DFT results

rVV10 predicts that CTe2 (space group P42/mnm) has a directionally averaged hole effective mass (harmonic mean) of 0.439 m_e.

HSE06 predicts that Hf4GaGeSi2 (space group P-6m2) has a volume per atom of 19.8 Å^3/atom.

SevenNet-0 (machine-learned potential) gives Lu2Pt2In (space group P4/mbm) a lowest zone-center optical phonon frequency (negative if imaginary) of 31.31 1/cm.

LDA predicts that TiMoS2Te2 (space group P-6m2) (remark: doubtful: it includes the strain energy of another functional's geometry) has a ΔHf of -0.80 eV atom⁻¹.

r²SCAN gives C2N4O4Se3 (space group C2/c) a me* of 2.51 m_e.

r²SCAN gives Cu1 Nd1 Sn3 (space group No. 107) (remark: not the ground state) a maximum local spin moment of 3.099 μB.

r²SCAN+rVV10 predicts that Ag2 Co1 Sc3 (space group No. 65) (-1.2% equibiaxial strain in (001)) has a volume per atom of 17.9 Å^3/atom.

Experiment gives Co2MnGa (Fm-3m) an ordered moment of 3 μB (L21, for Mn). rVV10 gives Heusler Co2MnGa a DOS near EF (about ±0.2 eV) of 0.601 states/eV per atom, an avg. Fermi velocity vF of 1.874 10⁵ m/s, a spin polarization near EF of 71.28 % and a maximum local spin moment of 2.647 μB.